{"formula": "monoclinic ZrO2", "sg": "P21/c", "case": "interstitial Ti", "xc": "DD-RSH-CAM", "remark": "a lower state may be missing; this method missed its lab check on levels", "zero phonon line (hole capture at charge +3) [eV]": 3.15, "relaxation energy (hole capture at charge +3) [eV]": 1.39, "mean phonon energy (hole capture at charge +3) [meV]": 68, "lower bound on the Huang Rhys factor (hole capture at charge +3)": 20.5, "classical barrier to nonradiative capture (hole capture at charge +3) [eV]": 0.56, "emission peak if radiative (hole capture at charge +3) [eV]": 1.76}
{"formula": "ZnInGaO4", "sg": "R3m", "case": "K incorporated on the Ga sublattice", "xc": "DD-RSH-CAM", "zero phonon line (electron capture at charge -1) [eV]": 1.55, "relaxation energy (electron capture at charge -1) [eV]": 1.31, "mean phonon energy (electron capture at charge -1) [meV]": 42, "lower bound on the Huang Rhys factor (electron capture at charge -1)": 31.2, "classical barrier to nonradiative capture (electron capture at charge -1) [eV]": 0.01}
{"formula": "rutile TiO2", "sg": "P42/mnm", "case": "interstitial H", "xc": "DD-RSH-CAM", "remark": "not checked against measurements", "zero phonon line (hole capture at charge 0) [eV]": 3.40, "relaxation energy (hole capture at charge 0) [eV]": 0.94, "mean phonon energy (hole capture at charge 0) [meV]": 83, "lower bound on the Huang Rhys factor (hole capture at charge 0)": 11.4, "classical barrier to nonradiative capture (hole capture at charge 0) [eV]": 1.61, "emission peak if radiative (hole capture at charge 0) [eV]": 2.46}
{"formula": "3C-SiC", "sg": "F-43m", "case": "Na incorporated on the C sublattice", "xc": "HSE06", "remark": "a less sure level", "zero phonon line (hole capture at charge +2) [eV]": 1.13, "relaxation energy (hole capture at charge +2) [eV]": 0.23, "mean phonon energy (hole capture at charge +2) [meV]": 66, "classical barrier to nonradiative capture (hole capture at charge +2) [eV]": 0.86, "emission peak if radiative (hole capture at charge +2) [eV]": 0.89, "emission width at 300 K (hole capture at charge +2) [eV]": 0.31}
{"formula": "hexagonal BN", "case": "C incorporated on the B sublattice", "xc": "HSE06", "remark": "this method missed its lab check on levels", "zero phonon line (hole capture at charge 0) [eV]": 3.51, "relaxation energy (hole capture at charge 0) [eV]": 0.43, "mean phonon energy (hole capture at charge 0) [meV]": 168, "lower bound on the Huang Rhys factor (hole capture at charge 0)": 2.6, "classical barrier to nonradiative capture (hole capture at charge 0) [eV]": 5.48, "emission peak if radiative (hole capture at charge 0) [eV]": 3.08}
{"formula": "β-Si3N4", "sg": "P6_3/m", "case": "K incorporated on the Si sublattice", "xc": "DD-RSH-CAM", "zero phonon line (electron capture at charge -2) [eV]": 3.40, "relaxation energy (electron capture at charge -2) [eV]": 0.98, "mean phonon energy (electron capture at charge -2) [meV]": 94, "lower bound on the Huang Rhys factor (electron capture at charge -2)": 10.4, "classical barrier to nonradiative capture (electron capture at charge -2) [eV]": 1.49, "emission peak if radiative (electron capture at charge -2) [eV]": 2.42}